Computed values

compound, space group, system, method, remark, result
gaseous SOCl2, -, name: thionyl chloride, ωB97M-V without VV10//ωB97X-D3(BJ), not checked against measurements, static electronic polarizability (α_xx + α_yy + α_zz)/3 8.51 Å3
"ZrO₂ in the tetragonal P42/nmc structure with Fe replacing 6.25% of the cations, charge-balanced by vacancies on 1.56% of the O sites", -, "stress-free, one quasi-random Zr30Fe2O63 cell", LDA, "the same calculation in r2SCAN+rVV10 missed its lab check; the cell is held, and may deform if free", "direction-averaged clamped-strain static permittivity 40.2; minimum principal static dielectric constant (clamped, constant strain) 22.4; ε_2^S (static, ε_1^S ≤ ε_2^S ≤ ε_3^S, principal values) 45.8; greatest principal value of the static relative permittivity tensor at zero strain change 52.3"
two-atom system of uncharged Sc and Pb in free space, -, "lowest electronic state found, classical scattering by the repulsive part of the potential, by centre-of-mass energy", scalar-relativistic ωB97M-V, not checked against measurements, momentum-transfer cross section at 100 eV 5.02 Å²; momentum-transfer cross section at 300 eV 3.04 Å²; momentum-transfer cross section at 1000 eV 1.63 Å²; momentum-transfer cross section at 3000 eV 0.856 Å²
"loss of one H atom from adsorbed CH₃CH(CH₃)NCHCNCH(CH₃)CH₃ to the Co/Si-terminated CoSi(100) surface, leaving CH₃CH(CH₃)NCCHNC(CH₃)CH₃* and H*", -, -, harmonic transition-state theory on rev-vdW-DF2, this method missed its lab check on barriers, "log10 k_fwd (s⁻¹) at 200 °C 4.4; log10 k_fwd (s⁻¹) at 300 °C 5.8; log10 k_fwd (s⁻¹) at 400 °C 6.8; 300 °C reverse rate constant per site at unit coverages, log10(k/s⁻¹) 9.5"
SiH₂I₂ on Si-terminated Mo₃Si(110), -, -, detailed balance with unit sticking on RPBE//rev-vdW-DF2, "the same calculation in rev-vdW-DF2 missed its lab check on binding energies; some starts fell apart, so it may be short-lived", log10(k_des/s⁻¹) at 200 °C 8.2; log10(k_des/s⁻¹) at 300 °C 9.8; log10(k_des/s⁻¹) at 400 °C 10.8
β-Si₃N₄ (0001) slab with 6.0 surface NH₂ and 6.0 surface NH per square nanometer, -, "etch step (*N)2(*NH)Si(NH2) + FNO(g) → (*N)2(*NH)SiF + NH2(NO)(g) (FNO replacing NH2), 1.50 nm² cell", r2SCAN+rVV10, -, "difference in zero-point energy between the transition state and the adsorbed state (TS minus adsorbed) 0.04 eV; change in zero-point energy from the separated reactants to the transition state 0.08 eV; ZPE correction to E_ads before reaction 0.04 eV; zero-point energy correction to the reaction energy, from separated reactants to separated products 0.03 eV"
transition state of the gas-phase reaction Hf(CH3O)(MeCp)2(CH3) + Si(NH2)4 → Hf(MeCp)2(CH3)(NH2) + Si(NH2)3(OCH3), -, "singlet path, step 2 of 2; second reactant: a molecular model of an amino group; surface modeled: silicon nitride", ωB97X-D3(BJ), -, absolute value of the imaginary frequency 125 cm-1; net charge of the first reactant fragment from Hirshfeld population analysis 0.09 e
[Ga(C₃H₃NS)(H₂O)₅]³⁺(aq), -, "octahedral, singlet, ligand bound by 1 ring N; ligand, in any protonation state: thiazole", B3LYP-D4/C-PCM with no outer waters, -, r(O–H) for the most positive H 0.974 Å; zero-point vibrational energy (ZPVE) 483.6 kJ/mol; coordination number of Ga 6
RhAl (rhodium aluminide), Pm3̄m, "free-standing [111] nanowire (d = 0.44 nm), 6 atoms per repeat, as Al3Rh3, 300 K, current along the wire", RPBE on rescaled r2SCAN geometries, "not checked against measurements; its moments gain little, and may vanish with more k-points", ballistic conductance G_b with E_F shifted by -0.2 eV 1.37 G₀; ballistic conductance G_b with E_F shifted by -0.1 eV 1.63 G₀; ballistic conductance G_b with E_F shifted by +0.1 eV 1.91 G₀; ballistic conductance G_b with E_F shifted by +0.2 eV 2.00 G₀
non-crystalline In–Ga–Zn oxide with [In]:[Ga]:[Zn] = 1:3:2, -, "O atom (bonded to 1 In, 1 Ga and 1 Zn; 3.00 Å from the defect) at an O vacancy holding one H (charge +1; as H on metal; the missing O was bonded to 2 Ga and 1 Zn; nearest metals Ga at 2.0 Å, Ga at 2.0 Å, Zn at 2.9 Å, Ga at 3.2 Å and Ga at 3.3 Å)", r2SCAN, such values missed their lab check; a learned potential made the glass, ¹⁷O quadrupole coupling C_Q (eQV_zz/h) 5.02 MHz; quadrupolar asymmetry parameter η_Q 0.67
gas-phase reaction BiMe2(SH) → BiMe2 + SH, -, -, PBE0-D3(BJ), not checked against measurements, DH_298 (bond dissociation enthalpy) 249.5 kJ/mol; ΔS_rxn at 298 K and 1 bar 141 J/(mol K)
gas-phase dissociative ionization e⁻ + InMe2(OSiH3) → InMe2⁺ + SiH3O + 2 e⁻, -, -, ωB97M-V//ωB97X-D3(BJ), not checked against measurements, thermochemical reaction threshold ΔE(0 K) 10.10 eV
SiH2I adsorbed on Si-terminated CoSi2(111), -, -, rev-vdW-DF2, -, shortest adsorbate-to-substrate Si–Co bond distance 2.33 Å; nearest-neighbour distance from adsorbate Si to surface Si 2.79 Å; Si–H bond length in the adsorbate 1.50 Å; Si–I bond length in the adsorbate 2.55 Å
MoOF* → MoO* + F* on Mo(110), -, -, rev-vdW-DF2, this method puts whole depositions too far uphill, reaction energy at infinite separation of the adsorbed species 0.53 eV
RuSi (ruthenium monosilicide), Pm3̄m, "interstitial sulfur, under 1 bar each of H2S and H2, if no compound forms", PBEsol on rescaled r2SCAN geometries, "not checked against measurements; the small cell strains the interstitial, raising its energy", base-10 logarithm of the solid solubility of sulfur at 100 °C in atoms per matrix atom -89.5; base-10 logarithm of the solid solubility of sulfur at 400 °C in atoms per matrix atom -50.5; base-10 logarithm of the solid solubility of sulfur at 800 °C in atoms per matrix atom -32.4
oxygen vacancy (V_O) in the vicinity of the HfO₂/Si(001) interface, -, "6.5 Å into the amorphous HfO2 from interface 1, the upper (001) face of Si against HfO2, at a site bonded to 3 Hf", HSE06, one site in one model; a lower structure may be missing; this method missed its lab check, "Fermi energy relative to the Si VBM at which charge states +2 and +1 are equally stable 0.87 eV; thermodynamic transition level (+2/+1), energy below the conduction band minimum of Si 0.26 eV; thermodynamic transition level ε(+2/+1) relative to the valence band maximum of amorphous HfO₂ 3.26 eV; E_CBM(a-HfO₂) − ε(+2/+1) 2.29 eV"
"initially bare TiN(100), then modified (added F: 8.4 per nm²)", -, "recoil ejection of F from the surface, kick along the outward normal to the F atom, which has 1 F-Ti bond to the surface and is outermost, 0.71 nm² cell at 0 K, one trajectory after a recoil of 6.553 eV", r2SCAN molecular dynamics, -, increase in potential energy at t = 6.92 fs 1.60 eV; increase in potential energy at t = 15.3 fs 3.32 eV; increase in potential energy at t = 24.01 fs 4.35 eV; increase in potential energy at t = 36.91 fs 5.08 eV; increase in potential energy at t = 52.22 fs 5.40 eV
[Mn(NH₃)₃(H₂O)₃]²⁺ + NH₃ ⇌ [Mn(NH₃)₄(H₂O)₂]²⁺ + H₂O in water, -, -, ωB97M-V/SMD//B3LYP-D4 with no outer waters, this method missed its lab check; the method's mean absolute error on like measurements is 8.1 log units, common logarithm of the equilibrium binding constant at 25 °C 2.5; Δ_rG⦵(25 °C) -14.4 kJ/mol
otherwise Br-covered Si(001)-2×1, -, "reaction SiH2Cl2(g) → SiHCl2* + H* (dissociative adsorption) at the two atoms of one dimer (bare Si and bare Si), 2.36 nm² cell", transition-state theory on HSE06-D3(BJ)//r2SCAN+rVV10 with a ωB97M-V cluster correction, r2SCAN+rVV10 missed its lab check on barriers, "log₁₀ of the rate of crossing the barrier from the gas, per free site, in s⁻¹, at p = 1 Torr and T = 400 °C 2.3; log₁₀ of the rate of crossing the barrier from the gas, per free site, in s⁻¹, at p = 1 Torr and T = 600 °C 2.0; log₁₀ of the rate of crossing the barrier from the gas, per free site, in s⁻¹, at p = 1 Torr and T = 800 °C 1.9; log₁₀ of the rate of crossing the barrier from the gas, per free site, in s⁻¹, at p = 1 Torr and T = 1000 °C 1.9; log10(k/s⁻¹) from the adsorbed state at 400 °C 8.0; log10(k/s⁻¹) from the adsorbed state at 600 °C 9.0"
gaseous dioxane⁺, -, "doublet, cation of: 1,4-dioxane", ωB97X-D3(BJ), -, Hirshfeld (stockholder) charge of each CH₂ group 0.26 e; Hirshfeld (stockholder) charge of each O atom -0.03 e; net spin population on each CH₂ unit in the Hirshfeld (stockholder) scheme 0.11; Hirshfeld spin population per O atom 0.28
clean tungsten (110) surface, -, "reaction Hf(NMe2)4 → C8H23HfN4* + H* (by C-H scission; Hf(NMe2)4 = tetrakis(dimethylamido)hafnium) at a full inhibitor layer of bis(dimethylamino)dimethylsilane (bound by SiMe2(NMe2)2 → SiC4H12N* + C2H6N*; 1.3 per nm²), less one molecule per cell,, 1.48 nm² cell, gas at 10 Pa", transition-state theory on rev-vdW-DF2//r2SCAN+rVV10, not checked against measurements; with estimated vibrations, "log10 of the site-normalized net reaction rate in s⁻¹ at 150 °C, with competing channels neglected 4.1; log10 of the site-normalized net reaction rate in s⁻¹ at 250 °C, with competing channels neglected 4.1; log10 of the site-normalized net reaction rate in s⁻¹ at 350 °C, with competing channels neglected 4.0"
α-cristobalite SiO₂(101) with a single-silanol density of 4.9 nm⁻², -, "band of the O-H stretch of hydrogen-bonded OH bonded to Si (one mode per cell) at the reacting site after the step O-HfCl3* + H2O → O-HfCl2(OH)* + HCl (earlier: HfCl4 binds at O-H and loses Cl as HCl), 1.6 nm² cell", PBEsol, the product may have lower forms, mean bond distance of the stretching bonds 1.000 Å
β-tungsten monoboride, -, "(010) top surface, current along [001], single crystal with fully diffuse surfaces", r2SCAN + a Boltzmann size-effect model, not checked against measurements; its bulk resistivity comes from a calculation that missed its lab check, "ρ(295 K) of a square wire, w = h = 5 nm 22.5 micro-ohm cm; ρ(295 K) of a square wire, w = h = 10 nm 16.6 micro-ohm cm; ρ(295 K) of a square wire, w = h = 20 nm 13.6 micro-ohm cm"
polar orthorhombic (Pca21) ZrO2, -, (011) film at +3% biaxial strain, r2SCAN+rVV10, not checked against measurements, cell parameter a 5.429 Å; unit-cell dimension along the b axis 5.074 Å; unit-cell edge c 5.114 Å